{"compound": "Na2RbH2F", "space_group": "I4/mmm", "method": "optB88-vdW", "hole effective mass mh* harmonically averaged over directions [m0]": 1.101}